Calculated properties

transition-state theory on optB88-vdW//r2SCAN+rVV10 run on bare Cu(111), reaction Ir(MeCp)(chd) → Ir(chd)* + MeCp* (Ir(MeCp)(chd) = (1,3-cyclohexadiene)(methylcyclopentadienyl)iridium) at a full inhibitor layer of aniline (bound by aniline → C6H6N* + ½ H2; 5.4 per nm²), 1.48 nm² cell, gas at 10 Pa (remark: not checked against measurements; a surface atom is drawn up, over an unknown barrier; from a constrained structure, not a true saddle; with estimated vibrations) finished: log10 of the rate constant of the reaction from the adsorbed state in s⁻¹ (250 °C) = -17.4
r2SCAN+rVV10 run on Rh(111) (clean surface), reaction Hf(NMe2)4 → C8H23HfN4* + H* (by C-H scission; Hf(NMe2)4 = tetrakis(dimethylamido)hafnium), simulation cell cross-section 0.99 nm² (remark: crowded by its periodic images; r2SCAN+rVV10's magnetism here may be an artefact) finished: C-H distance at the transition state (a bond that the reaction breaks) = 1.49 Å, lower bound on the transition state's imaginary frequency = 903 cm-1, zero-point correction to the transition-state energy (relative to the separated reactants) = -0.09 eV
HSE06-D3(BJ)//r2SCAN+rVV10 run on amorphous Si3N4 with surface densities of 4.3 NH2 and 4.3 NH per nm², reaction N-H* + Ru(EtCp)2 → N-Ru(EtCp)* + EtCpH (Ru(EtCp)2 = bis(ethylcyclopentadienyl)ruthenium) at a full inhibitor layer of phenol (bound by phenol → C6H5O* + H*; 1.7 per nm²), less one molecule per cell,, simulation cell cross-section 1.16 nm² (remark: not checked against measurements; its edge-sharing tetrahedra may be unusually reactive; one patch of a glass that a learned potential made; the slab has a lower form) finished: reaction energy (from the separated reactants to the adsorbed products) = 0.73 eV, reaction energy (from the separated reactants to the separated products) = 2.04 eV
optB88-vdW//r2SCAN+rVV10 run on a-HfO2 with 6.7 F/nm², reaction HfCl4 → HfCl3* + Cl*, simulation cell cross-section 1.19 nm² (remark: r2SCAN+rVV10 missed its lab check on barriers; a lower path may exist; an unconfirmed saddle; one patch of a glass that a learned potential made; the saddle may be that of another motion; the slab has a lower form) finished: transition-state energy (relative to the separated reactants) = -1.16 eV